amorphous phase of In-Ga-Zn-O with 2:3:1 cation stoichiometry, Ga atom (bonded to 4 O; 3.99 Å from the defect) at interstitial H (charge +1; as a hydroxyl; nearest metals Ga at 2.6 Å, In at 2.7 Å, In at 2.7 Å, Zn at 3.2 Å and Ga at 3.2 Å)
functional: DFT (r2SCAN)
remark: such values missed their lab check; a learned potential made the glass; includes a lasting rearrangement of the glass
quadrupole coupling C_Q of ⁷¹Ga: -11.7 MHz
field-gradient asymmetry η: 0.22

amorphous In-Ga-O with In:Ga = 2:1, Ga atom (bonded to 5 O; 3.65 Å from the defect) at interstitial H (charge +1; as a hydroxyl; nearest metals In at 2.6 Å, In at 2.8 Å, In at 2.8 Å, Ga at 3.3 Å and In at 3.6 Å)
functional: DFT (r2SCAN)
remark: such values missed their lab check; a learned potential made the glass
quadrupole coupling C_Q of ⁷¹Ga: -16.8 MHz
field-gradient asymmetry η: 0.79

amorphous phase of In-Ga-Zn-O with 1:4:1 cation stoichiometry, Ga atom (bonded to 4 O; 2.84 Å from the defect) at an O vacancy (charge +2; the missing O was bonded to 2 Ga and 2 Zn; nearest metals Ga at 2.0 Å, Zn at 2.4 Å, Ga at 2.8 Å, Zn at 2.9 Å and Zn at 3.3 Å)
functional: LAK on r2SCAN geometries
remark: such values missed their lab check; a learned potential made the glass
quadrupole coupling C_Q of ⁷¹Ga: 27.7 MHz

amorphous In-Ga-O with In:Ga = 1:5, Ga atom (bonded to 5 O; 2.82 Å from the defect) at interstitial H (charge -1; as a hydroxyl; nearest metals Ga at 2.2 Å, In at 2.6 Å, Ga at 2.8 Å, Ga at 2.8 Å and Ga at 3.1 Å)
functional: DFT (r2SCAN)
remark: such values missed their lab check; a learned potential made the glass; metals trap two of the electrons, and in HSE06 such forms are almost never as stable as charge +1; includes a lasting rearrangement of the glass
quadrupole coupling C_Q of ⁷¹Ga: 30.5 MHz
field-gradient asymmetry η: 0.31

amorphous In-Ga-Zn oxide (In:Ga:Zn = 3:2:1), Ga atom (bonded to 5 O; 3.19 Å from the defect) at interstitial H (charge -1; as a hydroxyl; nearest metals Ga at 2.4 Å, In at 2.8 Å, In at 3.0 Å, In at 3.2 Å and Ga at 3.2 Å)
functional: DFT (r2SCAN)
remark: such values missed their lab check; a learned potential made the glass; it may ionize in a larger cell; metals trap two of the electrons, and in HSE06 such forms are almost never as stable as charge +1; includes a lasting rearrangement of the glass; the sign means little, as η is near 1
quadrupole coupling C_Q of ⁷¹Ga: -23.4 MHz
field-gradient asymmetry η: 1

amorphous Ga-Zn oxide (Ga:Zn = 5:1), Ga atom (bonded to 4 O at 1.80 to 1.88 Å) (the lower in coupling of 2 such), defect-free, quenched sample 4
functional: DFT (r2SCAN)
remark: such values missed their lab check; a learned potential made the glass
quadrupole coupling C_Q of ⁷¹Ga: 13.5 MHz
field-gradient asymmetry η: 0.27

amorphous Ga-Zn-O with Ga:Zn = 2:1, Ga atom (neighbours O at 1.86, 1.97, 2.04 and 2.09 Å; H at 1.60 Å; nearest metal Zn at 2.91 Å; 1.6 Å from the defect) at an O vacancy holding two H (charge 0; as two H on metals; the missing O was bonded to 2 Ga and 2 Zn; nearest metals Zn at 1.7 Å, Ga at 2.0 Å, Ga at 2.2 Å, Zn at 2.4 Å and Zn at 3.5 Å)
functional: LAK on r2SCAN geometries
remark: such values missed their lab check; a learned potential made the glass
quadrupole coupling C_Q of ⁷¹Ga: -18.0 MHz
field-gradient asymmetry η: 0.76

Ga2O3 (amorphous), Ga atom (bonded to 5 O; to 6 O without the defect; 2.27 Å from the defect) at interstitial H (charge -1; as a hydroxyl; nearest metals Ga at 2.3 Å, Ga at 2.3 Å, Ga at 2.4 Å, Ga at 2.5 Å and Ga at 2.9 Å)
functional: LAK on r2SCAN geometries
remark: such values missed their lab check; a learned potential made the glass; metals trap two of the electrons; includes a lasting rearrangement of the glass
quadrupole coupling C_Q of ⁷¹Ga: 18.8 MHz

amorphous In-Ga-O with In:Ga = 1:1, Ga atom (neighbours O at 1.88, 1.90, 1.91 and 2.03 Å; H at 1.67 Å; nearest metal In at 2.94 Å; 1.67 Å from the defect) at an O vacancy with one H 2.1 Å away (charge -1; as H on metal; the missing O was bonded to 1 In and 2 Ga; the metals nearest to the vacant site are Ga at 1.4 Å, In at 1.7 Å, Ga at 2.5 Å, Ga at 3.4 Å and Ga at 3.4 Å)
functional: HSE06 on r2SCAN geometries
remark: such values missed their lab check; a learned potential made the glass; the structure isn't a minimum in HSE06; metals trap two of the electrons, and in HSE06 such forms are almost never as stable as charge +1
quadrupole coupling C_Q of ⁷¹Ga: 19.5 MHz
field-gradient asymmetry η: 0.52

amorphous In-Ga oxide (In:Ga = 1:2), Ga atom (bonded to 4 O; 2.45 Å from the defect) at interstitial H (charge -1; as a hydroxyl; nearest metals Ga at 2.3 Å, Ga at 2.5 Å, Ga at 2.5 Å, Ga at 2.6 Å and In at 3.0 Å)
functional: DFT (r2SCAN)
remark: such values missed their lab check; a learned potential made the glass; metals trap two of the electrons, and in HSE06 such forms are almost never as stable as charge +1; includes a lasting rearrangement of the glass; the sign means little, as η is near 1
quadrupole coupling C_Q of ⁷¹Ga: 24.4 MHz
field-gradient asymmetry η: 0.93

amorphous Ga-Zn oxide (Ga:Zn = 1:1), Ga atom (bonded to 4 O; 2.61 Å from the defect) at interstitial H (charge -1; as H on metal; nearest metals Zn at 1.7 Å, Zn at 1.7 Å, Ga at 2.6 Å, Ga at 3.0 Å and Zn at 3.4 Å)
functional: HSE06 on r2SCAN geometries
remark: such values missed their lab check; a learned potential made the glass; the structure isn't a minimum in HSE06; usually not the lowest form at this charge
quadrupole coupling C_Q of ⁷¹Ga: 9.9 MHz

amorphous Ga-Zn-O with Ga:Zn = 1:2, Ga atom (bonded to 4 O; 3.53 Å from the defect) at an O vacancy (charge +2; the missing O was bonded to 1 Ga and 3 Zn; nearest metals Zn at 2.5 Å, Zn at 2.7 Å, Zn at 2.8 Å, Zn at 2.9 Å and Ga at 3.0 Å)
functional: HSE06 on r2SCAN geometries
remark: such values missed their lab check; a learned potential made the glass; includes a lasting rearrangement of the glass; the sign means little, as η is near 1
quadrupole coupling C_Q of ⁷¹Ga: 18.3 MHz

amorphous Ga-Zn-O with Ga:Zn = 1:5, Ga atom (bonded to 4 O at 1.83 to 1.89 Å), defect-free, melt-quenched sample 7
functional: HSE06 on r2SCAN geometries
remark: such values missed their lab check; a learned potential made the glass
quadrupole coupling C_Q of ⁷¹Ga: -13.3 MHz